Relaxed structures from a DFT study of these cases:
- C on O's site with added F near the interface of amorphous Al2O3 on amorphous InGaZnO4
- C on O's site near the interface of amorphous Al2O3 on amorphous InGaZnO4

They can include metastable forms and reference structures, such as a clean host or a free molecule. Learned potentials proposed many of the starting structures, and made any amorphous part.

A periodic cell (Al52CFGa20In20O157Zn20, net moment 1 μB), relaxed in r2SCAN:
271
Lattice="11 0 0 0 11 0 0 0 25.6374" pbc="T T T"
Ga 8.284 3.706 0.274
O 7.6 9.468 0.25
O 0.287 9.908 0.256
In 2.565 3.908 0.492
Zn 6.896 0.226 0.625
Zn 3.623 0.466 0.671
O 5.701 7.171 0.653
Ga 5.688 5.266 1.026
O 8.98 5.301 0.973
In 10.956 6.118 1.087
In 3.55 7.477 1.117
O 1.383 7.695 1.128
In 9.428 9.058 1.117
O 5.876 3.178 1.173
O 3.844 5.342 1.344
O 3.334 9.736 1.547
O 3.113 2.161 1.589
O 9.015 2.632 1.593
Zn 10.917 2.858 1.686
O 0.38 0.944 1.757
Zn 1.476 9.619 1.866
O 5.616 0.229 2.148
O 0.878 4.459 2.146
Ga 5.711 2.007 2.532
O 9.748 7.441 2.518
O 8.801 10.407 2.677
O 6.418 5.508 2.792
Zn 8.504 5.727 2.825
Ga 10.386 0.229 3.128
O 4.335 7.728 3.092
Ga 2.802 1.931 3.362
In 4.336 9.891 3.412
Zn 8.693 2.78 3.485
O 0.47 9.684 3.543
Zn 4.947 4.639 3.85
O 1.262 6.722 3.755
O 7.023 1.873 3.862
O 4.544 2.604 3.869
Ga 1.33 4.85 3.912
Ga 10.866 7.893 3.95
In 6.186 7.358 3.995
O 2.905 0.279 4.094
O 9.189 4.484 4.176
O 1.592 2.917 4.255
O 9.917 1.455 4.365
O 3.193 5.082 4.547
Zn 3.07 7.068 4.545
In 7.63 10.935 4.55
O 6.046 9.463 4.626
O 7.997 7.007 4.896
Zn 1.692 10.095 5.099
O 3.164 8.851 5.271
Ga 5.699 2.31 5.449
O 6.16 4.125 5.391
Zn 10.962 2.652 5.507
O 0.668 4.685 5.745
O 10.735 8.002 5.747
In 8.156 5.086 5.839
O 5.137 6.776 5.778
O 8.949 10.162 5.926
In 2.621 3.813 6.191
O 6.709 1.009 6.278
O 4.13 2.302 6.584
Zn 0.221 6.3 6.646
In 8.745 8.209 6.593
In 4.818 8.669 6.567
Zn 5.453 5.248 6.921
O 1.029 10.474 6.878
O 1.364 2.3 6.987
O 9.656 2.331 7.059
Zn 2.673 0.776 7.267
O 9.334 6.235 7.264
In 9.974 0.178 7.421
O 6.824 8.793 7.603
O 4.186 10.435 7.632
O 7.196 4.664 7.733
O 1.633 7.125 7.693
O 3.806 4.665 7.819
Ga 0.996 8.829 7.845
In 6.321 10.934 8.085
In 7.884 2.642 8.2
Ga 4.316 2.83 8.432
O 10.175 8.938 8.406
In 0.152 2.953 8.598
O 4.333 7.83 8.64
O 8.283 0.436 8.746
O 5.961 1.967 8.762
Zn 2.992 6.304 8.808
Zn 8.598 5.576 8.938
O 2.998 1.583 9.127
O 9.347 3.797 9.345
O 1.952 9.54 9.313
Ga 3.776 9.533 9.335
O 10.849 0.955 9.377
In 6.278 7.968 9.537
O 1.511 4.007 9.736
Zn 1.559 0.254 9.983
O 8.164 7.202 10.025
Ga 9.897 8.059 10.041
O 5.524 9.983 9.954
O 4.378 3.428 10.241
O 10.794 6.58 10.423
F 6.917 4.097 10.471
In 9.281 0.399 10.724
Zn 6.013 2.189 10.732
Ga 2.607 2.78 10.658
O 3.11 6.271 10.824
O 5.64 6.477 11.051
O 7.866 1.759 11.191
Ga 4.494 4.927 11.301
O 9.799 9.46 11.295
In 8.87 3.533 11.373
In 1.132 5.401 11.393
O 1.864 1.326 11.531
O 3.374 9.35 11.632
Zn 7.518 6.633 11.915
Ga 4.229 7.604 11.907
Zn 5.194 10.417 12.013
O 10.8 3.723 12.063
O 2.756 4.001 12.144
O 5.156 1.287 12.233
O 5.81 8.606 12.33
O 8.263 5.032 12.616
O 10.046 1.051 12.798
Ga 0.855 1.197 13.026
C 5.256 4.272 13.075
Ga 9.85 8.968 13.098
O 8.306 7.915 13.23
Ga 2.371 9.144 13.265
O 0.602 8.287 13.358
O 3.323 7.417 13.489
O 0.841 5.536 13.615
Ga 5.779 2.249 13.655
Zn 3.028 3.432 13.848
Al 0.048 4.006 13.767
O 5.622 5.172 13.842
Ga 6.739 8.664 13.914
O 1.602 10.783 13.892
O 7.572 2.63 14.042
O 1.151 2.655 14.216
Al 8.1 4.325 14.176
O 6.544 10.452 14.151
Al 0.687 6.977 14.567
O 9.569 10.008 14.591
In 9.119 1.114 14.733
O 9.676 3.979 14.858
O 3.177 9.308 15.08
O 7.594 5.649 15.196
O 5.824 7.706 15.3
O 5.287 1.591 15.379
Al 3.64 7.583 15.356
O 10.235 7.296 15.525
O 4.089 5.868 15.644
Al 6.214 0.091 15.723
O 3.137 3.508 15.734
Al 5.831 5.812 15.711
Al 2.009 10.492 15.657
O 1.932 6.889 15.759
Al 9.912 9.043 16.031
Al 1.297 2.545 16.133
Al 2.487 5.214 16.192
Al 8.723 6.611 16.178
O 7.852 0.461 16.292
O 2.273 1.101 16.263
O 10.526 1.96 16.285
O 0.792 4.305 16.389
O 8.275 8.354 16.445
O 0.529 9.733 16.393
Al 4.652 2.858 16.469
O 5.833 4.162 16.616
Al 9.894 3.649 16.715
O 5.576 9.868 16.82
Al 6.559 8.303 16.963
O 8.137 2.944 17.248
O 9.045 5.232 17.257
O 3.97 7.804 17.346
O 6.728 6.443 17.397
Al 7.319 4.488 17.564
O 2.763 10.275 17.68
Al 7.948 1.301 17.836
O 2.618 5.292 17.946
Al 4.233 9.427 17.874
O 4.297 2.065 17.961
O 1.547 2.582 18.1
Al 1.016 9.644 18.113
Al 2.656 1.115 18.164
Al 2.805 6.974 18.397
O 10.35 3.533 18.547
Al 1.165 4.381 18.56
O 1.421 8.018 18.605
O 10.236 9.153 18.594
O 6.514 0.649 18.659
O 6.761 8.571 18.74
O 9.374 0.899 18.793
Al 10.936 1.856 18.827
O 0.897 0.253 18.891
O 0.139 5.812 18.887
Al 9.482 5.107 19.231
Al 7.234 6.855 19.179
O 7.484 4.806 19.317
Al 10.733 7.496 19.31
O 8.971 6.904 19.373
Al 5.142 1.592 19.496
O 4.579 9.424 19.658
Al 9.514 10.357 19.673
Al 6.404 10.041 19.813
O 3.382 0.942 19.886
O 3.505 6.813 20
O 1.887 4.288 20.324
O 6.025 2.866 20.45
O 5.989 6.453 20.385
O 0.478 1.939 20.549
O 8.02 10.238 20.512
Al 0.998 0.211 20.786
Al 6.189 4.677 20.782
Al 4.879 7.82 20.789
O 5.603 0.42 20.893
O 9.803 4.742 20.948
O 2.1 9.79 20.863
O 0.146 7.511 21.033
Al 3.778 10.527 20.958
Al 2.972 5.507 21.051
O 10.456 10.405 21.121
Al 1.353 3.069 21.494
O 6.228 8.85 21.477
O 4.398 4.602 21.617
Al 6.628 1.716 21.814
Al 0.089 5.812 21.837
Al 1.706 8.198 21.804
O 3.644 8.292 22.048
Al 7.639 9.656 22.14
O 8.3 2.356 22.22
O 1.863 6.303 22.17
O 7.223 4.879 22.294
Al 8.905 4.213 22.392
O 2.722 2.483 22.51
O 1.038 0.462 22.583
O 0.466 4.012 22.65
O 3.892 10.968 22.752
Al 4.168 3.416 22.916
Al 10.633 10.248 22.912
O 7.034 0.136 23.014
O 9.082 9.083 22.998
O 5.642 2.459 23.107
O 9.8 5.955 23.098
Al 2.503 0.884 23.343
O 0.795 8.869 23.295
O 5.045 6.439 23.588
Al 6.599 5.763 23.704
Al 4.162 7.906 23.668
Al 5.382 10.82 23.704
Al 8.711 1.702 23.841
Al 9.285 7.47 23.775
O 10.011 0.528 24.192
O 9.33 3.529 24.179
O 7.59 7.165 24.206
Al 0.111 3.917 24.339
O 5.387 9.129 24.259
O 4.072 3.498 24.682
O 2.84 8.022 24.782
O 2.171 0.541 24.994
Al 5.721 2.648 25
Al 1.062 8.4 25.03
O 7.507 1.945 25.142
O 6.676 4.583 25.071
O 5.202 0.827 25.151
O 1.037 5.136 25.18
O 10.275 7.676 25.23
Al 6.573 8.219 25.22
O 0.578 2.571 25.373
Al 0.463 0.737 25.532

A periodic cell (Al52CFGa20In20O157Zn20, charge +3), relaxed in r2SCAN:
271
Lattice="11 0 0 0 11 0 0 0 25.6374" pbc="T T T"
Ga 8.274 3.695 0.31
O 7.603 9.444 0.266
O 0.282 9.896 0.272
In 2.587 3.892 0.479
Zn 6.912 0.214 0.604
Zn 3.621 0.457 0.648
O 5.69 7.139 0.632
Ga 5.703 5.243 1.021
O 8.983 5.279 1.031
In 10.957 6.107 1.097
In 3.548 7.443 1.118
In 9.433 9.045 1.13
O 5.934 3.161 1.164
O 1.385 7.686 1.153
O 3.861 5.309 1.363
O 3.354 9.725 1.525
O 3.144 2.147 1.574
O 9.026 2.609 1.613
Zn 10.931 2.847 1.678
O 0.412 0.938 1.767
Zn 1.498 9.622 1.856
O 5.681 0.216 2.165
O 0.877 4.45 2.16
Ga 5.753 2 2.529
O 9.757 7.439 2.547
O 8.836 10.401 2.703
O 6.444 5.483 2.793
Zn 8.55 5.686 2.897
Ga 10.415 0.242 3.143
O 4.362 7.712 3.083
Ga 2.842 1.933 3.347
In 4.375 9.878 3.361
Zn 8.723 2.781 3.504
O 0.506 9.697 3.543
Zn 4.974 4.626 3.849
O 1.271 6.713 3.797
O 7.055 1.878 3.872
O 4.582 2.611 3.859
Ga 1.365 4.84 3.903
Ga 10.902 7.917 3.941
In 6.216 7.306 3.973
O 2.984 0.287 4.088
O 1.642 2.91 4.269
O 9.19 4.454 4.283
O 9.955 1.457 4.403
O 3.221 5.084 4.547
Zn 3.091 7.066 4.531
In 7.631 10.919 4.509
O 6.08 9.413 4.586
O 8.006 6.959 4.938
Zn 1.741 10.141 5.064
O 3.171 8.851 5.247
Ga 5.728 2.301 5.436
O 6.184 4.116 5.423
Zn 10.962 2.696 5.506
O 0.691 4.67 5.747
O 10.753 8.044 5.75
O 5.169 6.759 5.767
O 8.935 10.188 5.932
In 8.155 5.051 5.956
O 6.649 0.922 6.219
In 2.65 3.803 6.166
In 4.875 8.697 6.446
O 4.159 2.316 6.592
Zn 0.245 6.314 6.564
In 8.758 8.218 6.551
O 1.027 10.533 6.824
Zn 5.471 5.243 6.928
O 1.371 2.31 6.989
O 9.629 2.395 7.148
Zn 2.706 0.819 7.229
O 9.372 6.254 7.288
In 9.967 0.224 7.396
O 6.838 8.822 7.535
O 4.205 10.458 7.54
O 1.621 7.158 7.644
Ga 0.975 8.862 7.732
O 7.17 4.645 7.846
O 3.806 4.674 7.821
In 6.337 10.954 8.041
In 7.929 2.73 8.424
Ga 4.367 2.881 8.422
O 10.181 9.034 8.364
O 4.346 7.793 8.508
In 0.191 2.97 8.592
Zn 2.965 6.316 8.736
O 8.283 0.429 8.78
O 5.975 1.96 8.802
O 3.05 1.676 9.136
Zn 9.232 5.768 9.142
Ga 3.765 9.487 9.131
O 1.959 9.582 9.212
O 10.866 0.99 9.393
In 6.287 7.901 9.374
O 9.444 3.882 9.496
O 1.514 4.08 9.728
O 5.473 9.913 9.869
Zn 1.612 0.282 9.951
O 8.183 7.344 10.007
Ga 9.899 8.219 10.008
O 10.806 6.654 10.205
O 4.532 3.52 10.264
Ga 2.63 2.861 10.637
In 9.25 0.49 10.695
Zn 5.898 2.126 10.782
O 3.084 6.369 10.774
O 7.849 2.121 10.892
O 5.64 6.598 11.034
Ga 4.375 5.045 11.336
O 9.715 9.534 11.306
In 1.107 5.48 11.384
O 1.932 1.367 11.493
In 9.152 3.507 11.558
O 3.263 9.383 11.582
Zn 4.97 10.397 11.767
Zn 7.46 6.857 11.893
Ga 4.195 7.701 11.886
F 8.945 5.538 12.04
O 2.819 4.092 12.096
O 0.002 3.724 12.195
O 5.247 1.174 12.303
O 5.706 8.751 12.47
O 9.998 1.157 12.665
O 6.857 4.526 12.749
C 5.58 4.341 12.822
Ga 0.841 1.275 12.936
Ga 9.786 8.956 13.082
O 0.555 8.323 13.242
Ga 2.303 9.203 13.228
O 8.172 7.989 13.309
O 3.26 7.459 13.435
O 0.851 5.64 13.526
Zn 3.099 3.447 13.82
O 5.159 3.605 13.762
Ga 6.055 1.3 13.917
O 1.497 10.82 13.854
Al 0.148 4.102 13.976
Ga 6.622 8.815 14.044
O 7.63 2.281 14.063
O 1.222 2.628 14.164
Al 7.767 4.029 14.325
Al 0.684 7.058 14.492
O 9.543 10.011 14.543
O 9.491 4.054 14.647
O 6.514 10.582 14.563
In 9.241 1.055 14.79
O 3.106 9.33 15.039
O 7.34 5.579 15.085
Al 3.6 7.603 15.293
O 4.06 5.827 15.418
O 10.179 7.345 15.366
O 5.73 7.754 15.367
O 5.324 1.548 15.612
Al 1.933 10.501 15.624
O 1.904 6.915 15.706
O 3.068 3.501 15.76
O 0.678 4.343 15.938
Al 5.716 5.883 15.919
Al 8.662 6.589 15.899
Al 9.829 9.062 16.023
Al 1.329 2.562 16.065
Al 2.431 5.223 16.076
O 10.524 2.043 16.184
O 2.22 1.078 16.277
Al 6.301 0.226 16.383
O 8.203 8.296 16.359
O 0.456 9.74 16.372
O 8.109 0.343 16.451
Al 4.591 2.892 16.515
Al 9.883 3.749 16.589
O 5.761 4.201 16.707
O 8.165 3.036 17.007
Al 6.549 8.277 17.035
O 5.546 9.792 17.03
O 9.013 5.324 17.086
O 3.886 7.711 17.322
O 6.642 6.428 17.428
Al 7.329 4.529 17.525
O 2.71 10.24 17.688
Al 8.08 1.471 17.798
O 2.485 5.264 17.836
Al 4.123 9.319 17.924
O 4.116 2.177 18.011
O 1.465 2.65 18.025
Al 0.96 9.651 18.096
O 6.42 1.029 18.173
Al 2.587 1.115 18.157
O 10.305 3.588 18.448
Al 2.701 6.918 18.389
O 1.358 8.014 18.584
O 10.184 9.181 18.594
Al 1.177 4.372 18.697
O 0.856 0.292 18.848
Al 10.917 1.915 18.833
O 6.803 8.485 18.795
O 9.342 1.015 18.905
O 0.146 5.801 18.938
Al 7.241 6.776 19.212
O 7.54 4.772 19.273
Al 9.483 5.099 19.262
Al 10.697 7.506 19.329
Al 5.127 1.61 19.393
O 8.971 6.87 19.396
O 4.532 9.273 19.696
Al 9.47 10.394 19.675
O 3.355 0.88 19.862
O 3.45 6.722 19.978
Al 6.347 9.765 19.968
O 6.028 2.827 20.428
O 1.912 4.236 20.358
O 5.957 6.368 20.369
O 0.487 1.964 20.527
O 7.981 10.171 20.494
O 5.688 0.359 20.642
Al 0.974 0.214 20.758
Al 6.157 4.614 20.812
Al 4.815 7.692 20.829
O 2.041 9.753 20.829
Al 3.714 10.461 20.903
O 9.814 4.696 20.958
Al 2.957 5.466 21.102
O 0.112 7.505 21.051
O 10.419 10.439 21.117
Al 1.354 3.03 21.547
O 6.223 8.742 21.508
O 4.393 4.562 21.632
Al 6.647 1.655 21.772
Al 1.667 8.178 21.816
Al 0.065 5.798 21.856
O 3.597 8.247 22.051
O 8.309 2.325 22.229
O 1.83 6.279 22.18
Al 7.65 9.605 22.158
O 7.219 4.849 22.289
Al 8.9 4.188 22.405
O 1.049 0.465 22.546
O 2.733 2.455 22.529
O 0.465 3.995 22.671
O 3.925 10.95 22.667
O 6.968 0.083 22.93
Al 4.187 3.368 22.924
Al 10.636 10.252 22.907
O 9.093 9.071 23.01
O 5.651 2.398 23.076
O 9.776 5.934 23.103
Al 2.522 0.84 23.314
O 0.795 8.876 23.305
O 5.049 6.43 23.524
Al 6.601 5.753 23.695
Al 4.147 7.88 23.674
Al 5.366 10.793 23.697
Al 9.284 7.454 23.79
Al 8.763 1.729 23.858
O 10.037 0.525 24.19
O 9.339 3.52 24.203
O 7.583 7.162 24.199
O 5.371 9.107 24.26
Al 0.121 3.905 24.36
O 4.111 3.478 24.684
O 2.829 7.983 24.79
O 2.18 0.493 24.962
Al 5.748 2.617 24.984
Al 1.058 8.387 25.041
O 5.205 0.801 25.142
O 7.524 1.907 25.132
O 6.695 4.573 25.061
O 1.048 5.125 25.197
O 10.278 7.655 25.242
Al 6.568 8.207 25.224
O 0.607 2.554 25.38
Al 0.481 0.72 25.532

A periodic cell (Al52CFGa20In20O157Zn20, charge +1), relaxed in r2SCAN:
271
Lattice="11 0 0 0 11 0 0 0 25.6374" pbc="T T T"
Ga 8.295 3.696 0.286
O 7.611 9.442 0.256
O 0.305 9.893 0.26
In 2.587 3.878 0.471
Zn 6.918 0.209 0.618
Zn 3.643 0.449 0.664
O 5.712 7.138 0.656
Ga 5.702 5.229 1.02
O 8.985 5.287 1.007
In 10.966 6.1 1.1
In 3.554 7.436 1.121
O 1.393 7.68 1.149
In 9.445 9.046 1.116
O 5.908 3.148 1.162
O 3.859 5.303 1.343
O 3.355 9.716 1.534
O 3.137 2.141 1.581
O 9.04 2.608 1.584
Zn 10.943 2.841 1.682
O 0.41 0.929 1.757
Zn 1.499 9.612 1.864
O 5.655 0.208 2.159
O 0.881 4.447 2.156
Ga 5.734 1.991 2.533
O 9.765 7.438 2.527
O 8.822 10.403 2.668
O 6.426 5.462 2.79
Zn 8.533 5.716 2.865
Ga 10.406 0.222 3.129
O 4.337 7.695 3.083
Ga 2.816 1.925 3.354
In 4.348 9.865 3.391
Zn 8.711 2.763 3.471
O 0.492 9.68 3.539
O 1.271 6.704 3.774
O 7.047 1.867 3.86
O 4.559 2.585 3.865
Zn 4.952 4.609 3.855
Ga 1.344 4.832 3.916
Ga 10.891 7.894 3.946
In 6.192 7.304 3.958
O 2.933 0.269 4.077
O 9.203 4.449 4.206
O 1.609 2.908 4.255
O 9.939 1.448 4.366
Zn 3.08 7.051 4.548
In 7.609 10.913 4.51
O 3.204 5.067 4.559
O 6.068 9.4 4.578
O 8.002 6.956 4.864
Zn 1.72 10.11 5.09
O 3.182 8.846 5.241
O 6.165 4.094 5.4
Ga 5.684 2.284 5.46
Zn 10.946 2.658 5.502
O 10.734 8.006 5.743
O 0.669 4.673 5.754
O 5.161 6.753 5.756
In 8.151 5.034 5.86
O 8.938 10.159 5.885
O 6.589 0.88 6.206
In 2.62 3.805 6.204
In 8.729 8.209 6.549
In 4.867 8.674 6.494
O 4.132 2.322 6.608
Zn 0.204 6.293 6.635
O 0.995 10.487 6.835
Zn 5.462 5.234 6.916
O 1.34 2.283 6.952
O 9.594 2.348 7.088
O 9.309 6.252 7.236
Zn 2.675 0.809 7.253
In 9.941 0.192 7.392
O 6.816 8.798 7.581
O 4.17 10.44 7.551
O 7.2 4.645 7.745
O 1.601 7.136 7.679
O 3.815 4.678 7.818
Ga 0.943 8.836 7.786
In 6.297 10.96 8.083
In 7.911 2.655 8.435
O 10.134 8.952 8.365
Ga 4.33 2.879 8.471
O 4.325 7.799 8.53
In 0.142 2.971 8.555
O 8.272 0.389 8.73
O 5.947 1.985 8.805
Zn 2.951 6.29 8.796
Zn 8.59 5.631 8.93
O 2.991 1.656 9.106
Ga 3.726 9.486 9.167
O 1.921 9.573 9.239
O 10.866 0.97 9.347
O 9.405 3.902 9.34
In 6.231 7.948 9.495
O 1.49 4.102 9.603
O 5.421 9.953 9.896
Zn 1.602 0.289 9.969
O 8.111 7.231 10.018
Ga 9.833 8.097 10.004
O 4.38 3.515 10.309
F 6.939 4.251 10.442
O 10.697 6.594 10.38
Ga 2.547 2.9 10.614
In 9.325 0.452 10.727
Zn 5.999 2.378 10.829
O 3.082 6.401 10.787
O 7.931 1.929 10.89
O 5.615 6.652 11.157
O 9.715 9.473 11.262
In 8.893 3.678 11.366
In 1.069 5.472 11.352
O 1.933 1.379 11.499
Ga 4.33 5.038 11.453
O 3.238 9.428 11.602
Zn 4.91 10.535 11.802
Ga 4.199 7.743 11.922
O 10.801 3.7 12.043
O 2.565 4.131 12.044
Zn 7.478 6.68 11.979
O 5.318 1.308 12.316
O 5.636 8.892 12.509
O 10.099 0.985 12.726
O 8.245 5.084 12.67
Ga 0.89 1.267 12.975
Ga 9.796 8.988 13.069
C 4.911 4.123 13.232
O 8.171 8.04 13.247
O 0.562 8.339 13.307
Ga 2.306 9.203 13.265
O 0.727 5.606 13.543
O 3.251 7.468 13.456
Zn 3.121 3.393 13.767
Al 0.005 4.051 13.753
O 5.985 4.059 13.826
Ga 6.22 1.369 13.887
O 1.591 10.85 13.897
O 7.783 2.366 13.979
Ga 6.647 8.856 14.012
O 1.173 2.714 14.175
Al 7.894 4.214 14.153
Al 0.68 7.021 14.513
O 9.556 10.005 14.565
O 6.577 10.632 14.554
In 9.305 1.087 14.795
O 9.587 4.049 14.811
O 3.131 9.32 15.084
O 7.443 5.613 15.199
Al 3.622 7.597 15.303
O 4.117 5.845 15.449
O 10.216 7.339 15.441
O 5.789 7.782 15.363
O 5.438 1.635 15.579
O 1.933 6.878 15.702
Al 1.982 10.516 15.66
O 3.077 3.511 15.793
Al 5.785 5.897 15.926
Al 8.719 6.595 16.023
Al 9.87 9.067 16.025
Al 1.354 2.599 16.107
Al 2.486 5.214 16.135
O 2.255 1.105 16.283
O 10.575 2.019 16.26
O 0.756 4.35 16.339
Al 6.349 0.26 16.352
O 8.261 8.318 16.429
O 0.49 9.758 16.394
O 8.148 0.375 16.451
Al 4.625 2.923 16.499
Al 9.93 3.742 16.64
O 5.766 4.239 16.775
Al 6.585 8.308 17.029
O 5.579 9.828 17.007
O 8.202 3.037 17.1
O 9.049 5.326 17.22
O 3.922 7.746 17.332
Al 7.35 4.524 17.546
O 6.668 6.472 17.461
O 2.741 10.267 17.7
Al 8.123 1.462 17.826
O 2.611 5.294 17.897
Al 4.165 9.355 17.912
O 4.182 2.151 17.984
O 1.522 2.609 18.106
Al 0.988 9.662 18.112
O 6.471 0.988 18.216
Al 2.633 1.133 18.163
Al 2.754 6.952 18.404
O 10.337 3.572 18.519
Al 1.173 4.396 18.552
O 1.402 8.036 18.608
O 10.219 9.179 18.619
O 6.821 8.526 18.804
O 0.88 0.272 18.9
O 9.381 1.004 18.937
Al 10.959 1.912 18.865
O 0.165 5.832 18.907
Al 9.508 5.119 19.236
Al 7.259 6.809 19.219
O 7.523 4.799 19.307
Al 10.725 7.514 19.332
Al 5.17 1.618 19.386
O 8.988 6.895 19.437
O 4.561 9.312 19.699
Al 9.507 10.391 19.693
O 3.403 0.906 19.868
O 3.481 6.772 20.003
Al 6.379 9.807 19.966
O 1.894 4.273 20.318
O 6.048 2.843 20.432
O 5.986 6.411 20.401
O 8.012 10.19 20.514
O 0.496 1.94 20.579
O 5.719 0.384 20.675
Al 0.989 0.204 20.791
Al 6.198 4.64 20.782
Al 4.84 7.73 20.832
O 2.083 9.765 20.859
Al 3.747 10.493 20.907
O 9.828 4.721 20.951
Al 2.969 5.471 21.062
O 0.149 7.507 21.055
O 10.442 10.415 21.148
Al 1.378 3.066 21.506
O 6.237 8.784 21.524
O 4.408 4.576 21.615
Al 6.66 1.675 21.769
Al 0.095 5.798 21.84
Al 1.704 8.174 21.818
O 3.629 8.254 22.073
O 8.325 2.33 22.223
O 1.865 6.276 22.18
Al 7.675 9.622 22.166
O 7.239 4.85 22.29
Al 8.924 4.193 22.387
O 2.743 2.463 22.51
O 1.069 0.432 22.587
O 0.486 4 22.661
O 3.95 10.967 22.678
Al 4.198 3.381 22.904
Al 10.658 10.236 22.927
O 7.004 0.097 22.959
O 9.106 9.066 23.028
O 5.664 2.411 23.077
O 9.809 5.932 23.106
Al 2.543 0.856 23.32
O 0.81 8.851 23.313
O 5.064 6.419 23.574
Al 6.618 5.741 23.697
Al 4.166 7.872 23.686
Al 5.391 10.789 23.699
Al 8.762 1.717 23.85
Al 9.302 7.445 23.789
O 10.041 0.522 24.201
O 9.354 3.516 24.193
O 7.601 7.148 24.206
Al 0.135 3.908 24.346
O 5.386 9.104 24.27
O 4.11 3.471 24.671
O 2.847 7.981 24.799
O 2.208 0.511 24.974
Al 5.751 2.614 24.98
Al 1.074 8.376 25.043
O 5.22 0.798 25.143
O 7.53 1.913 25.13
O 6.701 4.562 25.065
O 1.055 5.126 25.193
O 10.288 7.653 25.245
Al 6.581 8.194 25.227
O 0.622 2.558 25.373
Al 0.499 0.721 25.526
